DFT results

GaCr3Te8 (space group R-3m)
functional: r²SCAN+rVV10
average volume per atom: 27.7 A^3/atom